| Crystal | Space group | Case | Theory | Remark | Result |
|---|---|---|---|---|---|
| orthorhombic Sr$_{4}$FeSbO$_{8}$ | Cmmm, No. 65 | - | PBEsol+DMFT | not the ground state | largest lasting moment of a d shell in the paramagnet 4.683 μB; largest instantaneous moment of a d shell 4.713 μB |
| CoCu | R-3m | Au substituting for Cu (next to 3 Co and 9 Cu), 25% Au | PBEsol+DMFT | - | largest lasting moment of a d shell in the paramagnet 1.119 μB; largest instantaneous moment of a d shell 1.711 μB |
| tetragonal MgZn$_{2}$Se$_{3}$ | I$\bar{4}$m2, No. 119 | substitutional Cu impurity at the Mg site (Cu$_\text{Mg}$), Cu doping level: 11.1% | PBEsol+DMFT | - | largest lasting moment of a d shell in the paramagnet 0.008 μB; largest instantaneous moment of a d shell 0.177 μB |
| tetragonal RuIr$_{2}$Co | I4/mmm, No. 139 | - | PBEsol+DMFT | - | largest lasting moment of a d shell in the paramagnet 0.390 μB; largest instantaneous moment of a d shell 1.561 μB; mass enhancement of the quasiparticles 1.310 |
| hexagonal Co$_{3}$Pd | P$\bar{6}$m2, No. 187 | - | PBEsol+DMFT | - | largest lasting moment of a d shell in the paramagnet 1.087 μB; largest instantaneous moment of a d shell 1.713 μB; mass enhancement of the quasiparticles 2.658 |
| tetragonal RhGa$_{4}$ | P$\bar{4}$2$_{1}$c, No. 114 | - | PBEsol+DMFT | - | largest lasting moment of a d shell in the paramagnet 0.044 μB; largest instantaneous moment of a d shell 1.177 μB; mass enhancement of the quasiparticles 1.034 |
| tetragonal MnPd$_{6}$In | P4/mmm, No. 123 | - | PBEsol+DMFT | - | largest lasting moment of a d shell in the paramagnet 4.110 μB; largest instantaneous moment of a d shell 4.193 μB |
| tetragonal RbCo$_{2}$Se$_{2}$ (101) surface | I4/mmm, No. 139 | 7.4-Å-thick slab | PBEsol+DMFT | - | largest lasting moment of a d shell in the paramagnet 0.927 μB; largest instantaneous moment of a d shell 1.606 μB; mass enhancement of the quasiparticles 1.993 |